DFT results

Calculations on the reaction Hf(NO3)4 → Hf(NO3)3* + NO3* at a full inhibitor layer of acetic acid (bound by AcOH + OH* → C2H3O2* + H2O; 6.7 per nm²) on amorphous HfO₂ film surface with an areal OH density of 6.7/nm² (simulation cell cross-section 1.19 nm²) with r2SCAN+rVV10 (remark: not checked against measurements; a surface atom is drawn up, over an unknown barrier; one patch of a glass that a learned potential made) yield an energy change of reaction from isolated reactants to adsorbed products of 0.46 eV.